{"compound": "CuScSiTe4", "space_group": "I-4", "method": "DFT-PBEsol", "remark": "doubtful", "average electronic part of the relative permittivity": 10.60, "n_∞ (orientational average)": 3.255}